Calculated properties

formula, space group, system, theory, calculated bandgap energy [eV]
(10-10)-oriented MnTaGe surface, P-62m, 16.7 Å film, HSE12s, 0.0